[DFT-LDA] orthorhombic Mo1 P1 Ti1 in Pmn2_1, #31, ε_biax = +2.4% in the (001) plane, all other strains zero: density of states within about 0.4 eV of the Fermi level = 0.611 states/eV per atom
[r2SCAN meta-GGA] rhombohedral Al1 In1 P1 Sb1 in R3m, #160, biaxial ε∥ = -2%, (0001) plane: volume = 27 Å³ per atom
[PBE0] AsGaS2Te in Imm2, on the lattice of SbGaS2Te: calculated smallest direct gap = 1.140 eV
[r2SCAN meta-GGA] α-manganous sulfate, FM: formation energy = -1.8 eV per atom; vs experiment: MnSO4 (Cmcm): formation enthalpy = -1064 kJ/mol, or -1.838 eV/atom (298 K)